Computed values

At the MACE-MPA-0 (machine-learned potential) level, a neutral missing Sc atom (site 2 of 2) in Y₂Sc₄InN₇ (R3̄m) (42-atom cell, from the pure elements) shows a formation energy E_f of 7.19 eV. At the PBEsol level, a neutral missing Zn atom (next to 5 Ag, 2 La and 5 Zn) in LaAg₅Zn₇ (C2) (26-atom cell) shows a mean outward relaxation of the nearest neighbours around the defect of -0.036 Å and a maximum change in position of a host atom of 0.876 Å. According to r²SCAN, V₉Mo (C2/m) has a minimum atomic pair distance r_min of 2.531 Å. According to r²SCAN, the (100) surface of ZrMn2P2 (I4/mmm) (3.8 Å film) (remark: doubtful) has a work function Φ of 4.61 eV. At the HSE12s level, zircon-type GdVO₄ shows a magnetic moment of 1.17 μB/atom. According to r²SCAN, N-site S (next to 6 W) in V₂W₃C₂N₃ (P3m1) (1 in 12) has a lattice parameter a of 2.871 Å, a lattice parameter c of 13.88 Å, an average of the 6 shortest interatomic distances from the doping site of 2.288 Å and a volume change per atom of 2.312 %. According to optPBE-vdW, a (110)-oriented surface of NbFeIrAl (F4̄3m) (4.3 Å film) (remark: doubtful) has a work function Φ of 4.59 eV. According to BLYP, a (110)-oriented surface of Fe₄RhPd₄ (I4/mmm) (11.2 Å film) has an electronic density of states near the Fermi level (within about 0.2 eV) of 1.106 states/eV per atom, a DOS spin polarization near EF of -65.40 % and a largest local spin magnetic moment μ_spin of 3.177 Bohr magnetons. At the OFR2 level, a neutral Pd interstitial in LuPd₂Si₂ (I4/mmm) (25-atom cell) shows an electronic density of states near the Fermi level (within about 0.4 eV) of 0.444 states/eV per atom. According to PBEsol, Ga substituting for Mn in RbK2Mn2F7 (I4/mmm) (1 in 4) (remark: not the ground state) has an energy of substitution of 0.75 eV. According to PBEsol+D3(BJ), Mg-site Al (site 1 of 3) in SrMg₆Ga₂ (P4/mmm) (1 in 24) (remark: doubtful: it includes the strain energy of another functional's geometry) has an energy of substitution of 0.03 eV. At the PBEsol level, a neutral H interstitial in LiScAs2O7 (C2) (33-atom cell) shows a total spin magnetic moment of the cell of 1 Bohr magnetons and a largest local spin magnetic moment μ_spin of 0.142 Bohr magnetons. At the rSCAN level, In-site As in D019 Ti₃In (P6₃/mmc) (25% As) shows an electronic density of states near the Fermi level (within about 0.4 eV) of 1.047 states/eV per atom. At the HSE06+D3(BJ) level, Hf4VS8Se2 (Cm) shows a magnetic moment of 0.07 μB/atom. According to r²SCAN, a (100)-oriented surface of SrInP (P4/nmm) (10.7 Å film) has a work function Φ of 3.59 eV. At the r²SCAN+rVV10 level, NaAg₃ZrSe₃S (R3m) shows a hole conductivity effective mass (directional harmonic mean) of 0.652 mₑ and a mixing enthalpy with respect to P4̄3m NaAg₃ZrSe₄ and P4̄3m NaAg₃ZrS₄ of -2.430 meV per atom.